Simulation summary

r2SCAN, from the optical spectrum predicts that cubic LuYPtAg in F-43m has a plasma energy of the free electrons of 5.46 eV. r2SCAN, from the optical spectrum gives hexagonal Ca2Pb in P63/mmc (wavelength: 300, thickness: 10) a plasma energy of the free electrons of 1.52 eV. G0W0 with spin-orbit coupling gives monoclinic CsSbO2 in C2/c a calculated band gap of 4.4 eV. PBE gives delafossite CuTaN2 in R-3m a magnetic moment of 0.0 μB per atom. HSE06 gives CuI in R-3m a calculated band gap of 2.2 eV. When CuI (F-43m) is measured, the band gap is 3.0 eV. DD-r2SCANH with spin-orbit coupling predicts that perovskite CaSnO3 has an excess of the least direct gap over the band gap by DD-r2SCANH of 0.09 eV. r2SCAN+rVV10 gives tetragonal SrIr2BP in I4mm a formation energy of -0.8 eV per atom. HSE06 gives orthorhombic SrCaPt in Pnma a magnetic moment of 0.0 μB per atom. r2SCAN+rVV10 gives Zr3N2Te2I2 in C2/m a density of 5.85 g/cm³, an energy above competing phases of 75 meV/atom and a cohesive energy of 5.33 eV/atom. r²SCAN predicts that tetragonal Na2AuN3 in I4/mmm has a density of 5.65 g/cm³, an energy above competing phases of 66 meV/atom, a cohesive energy of 3.46 eV/atom and a states at Fermi level of 0.43 per eV per atom. r2SCAN+U gives rhombohedral HgNiF6 in R-3 a magnetic moment of 0.0 μB per atom. r²SCAN gives BiTaBrF7 in P1 a calculated least direct gap of 3.94 eV.